Computed values

Calculations on Mg on Ge's site in diamond-cubic Ge (Fd-3m) (at the measured lattice, charge -1, spin 1/2, about Cs symmetry, nucleus: Mg with 4 Ge at 2.51 to 2.57 Å, part of the defect, 2.57 Å from the atom with the most spin) with HSE (remark: not fully relaxed; probably depends on the cell's size; sensitive to the k-mesh; the isotropic part lacks core polarization) yield a principal ²⁵Mg hyperfine value (smallest in size) of -2.73 MHz, a principal ²⁵Mg hyperfine value (middle in size) of 3.98 MHz and a principal ²⁵Mg hyperfine value (largest in size) of 4.00 MHz. Calculations on a C atom (bonded to O and Co; C-O 1.17 Å, C-Co 1.74 Å; one of 2 alike) of intact adsorbed dicobalt hexacarbonyl tert-butylacetylene on bare (0001) surface of α-Al<sub>2</sub>O<sub>3</sub> (θ = 0.73 nm⁻²) with PBEsol ΔSCF on r2SCAN+rVV10 geometries (remark: its lab check passed, but had no case like this; a bond of the surface opens; less sure, as electrons probably drifted into a level that the hole pulls down) yield a core-level C 1s binding energy (from the vacuum level of the adsorbate-free surface, calibrated to one measured line) of 293.19 eV. Calculations on interstitial H next to a vacancy of Zr in Al3Zr (I4/mmm) (D023 structure) with PBEsol + defect scattering theory (remark: not checked against measurements) yield a residual resistivity in the dilute limit (averaged over directions) of 39.5 μΩ cm per at.%. Calculations on an excess oxygen atom in a-Cu<sub>50</sub>Ta<sub>50</sub> (one model cell, bottleneck saddle of the easiest infinite path, saddle neighbours Ta 2.00/2.01/2.04/2.13 Å, ZPE not included) with RPBE on rescaled r2SCAN geometries (remark: not checked against measurements; for H in metallic glasses such barriers are mostly above the measured ones; a learned potential made the glass) yield an activation energy of permeation (per atom, from triplet O2 gas) of -1.97 eV and an activation energy of diffusion of 1.45 eV. With HISS, we obtain for O on N's site in Si2N2O (Cmc21) (net spin 0 μB at charge +1 and 1 μB at charge 0) (remark: one charge is never the lowest (negative U); one vibration describes it poorly; from an extrapolated curve; such values missed their lab check) a Huang Rhys factor (charge 0, from the geometry of charge +1) of 68. With GGA-PBEsol, we obtain for H diffusion along the coincidence interface of Ru(0001) with Ta-terminated WC-type TaN(0001) (domain-matched at 16:13 surface unit cells, 13.9° twist, TaN carrying strains of 2.2% and 2.2%) (remark: the same calculation in r2SCAN missed its lab check; an idealized interface) a migration barrier of the interstitial H (along [2-1-10]) of 0.82 eV and a migration barrier of the interstitial H (along [01-10]) of 0.82 eV. Calculations on one adsorbed H atom on an Al(100) substrate with GGA-PBEsol (remark: not checked against measurements) yield an adsorption energy from the free atom (negative if bound) of -2.334 eV. Calculations on the SiH<sub>2</sub>Cl<sub>2</sub>* → SiHCl<sub>2</sub>* + H* elementary reaction on Si-terminated PtSi ((011) facet, axes b < a < c) with an Si precoverage of 15.8 per nm² (cell cross-section 1.58 nm^2) with rev-vdW-DF2 (remark: this method missed its lab check on clean surfaces' barriers; the search may have missed a lower arrangement of the layer; it binds differently on the clean surface) yield an energy of the transition state less that on the clean surface, both relative to the gas of 0.26 eV. With HSE06 ΔSCF on r2SCAN geometries, we obtain for an O atom (of a hydroxyl; neighbours Ga at 2.19 Å (which has 6 O), In at 2.25 Å (5 O), In at 2.31 Å (6 O); H at 0.971 Å; 0.97 Å from the defect) at interstitial H (charge +1; as a hydroxyl; nearest metals Ga at 2.5 Å, In at 2.6 Å, Ga at 2.6 Å, In at 2.6 Å and Ga at 2.7 Å) in amorphous InGaO_x (In/Ga = 1/5) (remark: a learned potential made the glass; without the cell's charged background, about 0.2 eV higher per unit of positive charge) a core-level O 1s binding-energy shift (relative to its element's mean in the defect-free film) of 1.46 eV. Calculations on a zirconium–vacancy defect pair (ZrLa–VLa) in A-La<sub>2</sub>O<sub>3</sub> (ground-state configuration in each charge state) with r²SCAN (remark: not checked against measurements) yield a relaxation volume (charge -3, Fermi level at the valence band top) of 3.2 Å³ and a relaxation volume (charge -3, Fermi level at the conduction band bottom) of 2.3 Å³. With ωB97M-V/SMD//B3LYP-D4 with 12 explicit outer waters, we obtain for the [Ru(C<sub>3</sub>H<sub>2</sub>O<sub>4</sub>)<sub>3</sub>]³⁻ anion in water (octahedral, doublet, ligand bound by 6 carboxyl O; ligand, in any protonation state: malonate) a total intrinsic atomic orbital charge on the outer waters of -0.77 e. Calculations on the surface reaction CHCHCC_ads → C<sub>2</sub>H<sub>2</sub>_ads + C2_ads at the Co/Si-terminated (110) surface of CoSi<sub>2</sub> with harmonic transition-state theory on RPBE//rev-vdW-DF2 yield a log10 of the forward rate constant in s⁻¹ (200 °C) of 0.6, a log10 of the forward rate constant in s⁻¹ (300 °C) of 2.8, a log10 of the forward rate constant in s⁻¹ (400 °C) of 4.4 and a log10 of the backward rate constant in s⁻¹ (300 °C, per site at unit coverages) of 3.9.